First-principles data

Compound, Case, Theory, Remark, ¹⁷O quadrupolar coupling constant C_Q [MHz], Quadrupolar asymmetry parameter ηQ
InGaZnO4 (amorphous), "O atom (neighbours Zn at 1.95 Å (which has 4 O), In at 2.07 Å (5 O), In at 2.12 Å (6 O); 2.51 Å from the defect) at interstitial H (charge -1; as H on metal; nearest metals Zn at 1.7 Å, Zn at 1.8 Å, In at 2.2 Å, Zn at 2.5 Å and In at 3.2 Å)", LAK on r²SCAN geometries, such values missed their lab check; a learned potential made the glass; usually not the lowest form at this charge, 4.78, 0.49